Simulation summary

formula  system  functional  remark  result
a free-standing (110) film of 2 cation layers cut from tetragonal (P42/nmc) ZrO2  indexed on a 3.6 × 3.6 × 5.2 Å cell, in-plane lattice relaxed, with areas as cut, bare, held to its symmetry  one-shot HSE06 on r2SCAN+rVV10 orbitals and geometries  not checked against measurements; the film left that phase as it relaxed, and what it became depends on the search; the k-mesh can miss a band edge  mean ionization potential (IP) of the top and bottom surfaces 6.85 eV; electron affinity averaged over both surfaces 3.68 eV; calculated band-gap energy (counting any surface states) 3.17 eV
freestanding HfO₂ membrane with (111) faces and 3 cation layers, derived from the polar oIII polymorph (Pca2_1)  c-axis polarization, 4 H₂O added to each side of the slab, in-plane cell area 45 Å²  one-shot HSE06 on r2SCAN+rVV10 orbitals and geometries  this method missed its lab check; some molecules are loosely bound and turn easily; sensitive to the arrangement of H; the k-mesh can miss a band edge  bulk-referenced IP on the positive side of the polarization 6.27 eV; E_vac − E_VBM(bulk) at the negative polar surface 8.73 eV
freestanding Hf₀.₅Zr₀.₅O₂ membrane with (001) faces and 8 cation layers, derived from the polar oIII polymorph (Pca2_1)  polar axis along c, alternating Hf and Zr planes, clean surfaces labeled by the as-cut polarization  HSE06 on r2SCAN+rVV10 geometries  not checked against measurements; the film left that phase as it relaxed, and what it became depends on the search; the k-mesh can miss a band edge  ionization potential (IP) on the positive-polarization side 8.06 eV; ionization potential (IP) of the negative polar face 8.22 eV; electron affinity (positive polarization face) 2.73 eV; electron affinity (negative polarization face) 2.89 eV; calculated band-gap energy (counting any surface states) 5.33 eV